DFT results

compound; symmetry; system; method; remark; calculated band-gap energy [eV]; experiment
Pb2BiTaO6; No. 25; -; mBJ; -; 2.4; -
fluorite-type magnesium difluoride; -; -3% strain along [110], no Poisson relaxation; GW (G0W0@PBE); -; 10.3; unstrained MgF2 (P42/mnm): band gap = 12.2 eV
ordered W0.5Mo0.5O3; No. 99; uniaxially strained by +1.6% along [100]; PBEsol; doubtful: the gap is so narrow that the bands may be crossed or inverted; 0.1; -
aluminium niobate; No. 65; +3% strain along [001], no Poisson relaxation; GW (G0W0@PBE); -; 3.1; -
SrCaF4; R-3m; +1.5% biaxial strain in the (0001) plane; PBE+SOC; -; 7.0; -
ordered WSe1.75Te0.25; No. 156; -; PBE+D3(BJ); -; 0.7; -
orthorhombic barium diiodide; -; uniaxially strained by +1.5% along [100]; r²SCAN+D3(BJ); -; 3.9; -
Ag2CuSb; No. 25; -; PBEsol; -; 0.0; -